First-principles data

HfCu4Zn [F-43m], Ti_Hf, 1 out of 4 by HSE06 hybrid DFT -> DOS within ~0.4 eV of EF 0.248 states/eV per atom
C15 NbCr2, Ge_Cr, 1 out of 16 by BLYP -> DOS within ~0.4 eV of EF 1.050 states/eV per atom
Nb3Pd [Pm-3n], neutral H_i, calculated in a cell of 32 atoms by HSE06 hybrid DFT -> DOS within ~0.4 eV of EF 0.815 states/eV per atom
2H-NbS2 [P6_3/mmc], I_S, 1 out of 16 by r2SCAN+rVV10 (remark: doubtful: the cells may differ in a second way, such as a distortion that only some of them made, so their differences needn't come from the stated change) -> DOS within ~0.4 eV of EF 0.537 states/eV per atom